A neutral Ca vacancy in CaNi2Ga2 (space group I4/mmm) (25-atom cell) was studied in r2SCAN meta-GGA, where its mean outward shift of the defect site's first shell of neighbours equals -0.028 Å and its largest shift of a host atom equals 0.100 Å.

A neutral Ac vacancy in Cs2AcLaS4 (space group P2/m) (32-atom cell) was studied in r2SCAN meta-GGA, where its mean outward shift of the defect site's first shell of neighbours equals 0.164 Å and its largest shift of a host atom equals 0.179 Å.

Neutral antisite Ta on the In sublattice in Mn$_2$InTaO$_6$ (space group R3) (supercell of 40 atoms) was studied in r2SCAN meta-GGA, where its mean outward shift of the defect site's first shell of neighbours equals -0.094 Å and its largest shift of a host atom equals 0.139 Å.

Within r2SCAN meta-GGA, a neutral Be vacancy (10-fold site) in Be12Ti (space group C2/m) (26-atom cell) is found to have a mean outward shift of the defect site's first shell of neighbours of -0.018 Å and a largest shift of a host atom of 0.078 Å.

A neutral missing Co atom (next to 5 Fe and 3 Ge) in Fe$_2$Co$_3$Ge (space group P$\bar{3}$m1) (supercell of 36 atoms) was studied in r2SCAN meta-GGA, where its mean outward shift of the defect site's first shell of neighbours equals -0.080 Å and its largest shift of a host atom equals 0.087 Å.

A neutral missing Ti atom (site 1 of 2) in Ti$_2$PdSi$_2$ (space group C2/m) (supercell of 30 atoms) was studied in r2SCAN meta-GGA, where its mean outward shift of the defect site's first shell of neighbours equals -0.088 Å and its largest shift of a host atom equals 0.117 Å.

Within r2SCAN meta-GGA, a neutral Ga vacancy (5-fold site) in Y2Ni4Ga3Si (space group P-4m2) (30-atom cell) is found to have a mean outward shift of the defect site's first shell of neighbours of -0.580 Å and a largest shift of a host atom of 1.730 Å.

Within r2SCAN meta-GGA, a neutral Cu vacancy in PtPd6Cu (space group P4/mmm) (32-atom cell) is found to have a mean outward shift of the defect site's first shell of neighbours of -0.018 Å and a largest shift of a host atom of 0.021 Å.